Calculated properties

| Compound | Space group | Case | Theory | Formation enthalpy [eV per atom] |
|---|---|---|---|---|
| Al6Nb30OSn18 | P-62m, #189 | spin polarization neglected | r2SCAN | -0.26 |
| EuScSb | I4/mmm | - | r2SCAN | -1.03 |
| AcPd2Zn2 | I4/mmm | - | r2SCAN | -0.67 |
| CrMoO6 | Imm2, #44 | - | r²SCAN+U | -1.64 |
| GaLi3O3 | P-31m, #162 | - | r2SCAN | -1.97 |
| RbTe2Y | P6_3/mmc, #194 | - | r²SCAN+rVV10 | -1.66 |
| AlBW MAB phase | - | - | r2SCAN | -0.33 |
| LaMgSnF | P4/nmm | - | r2SCAN | -1.89 |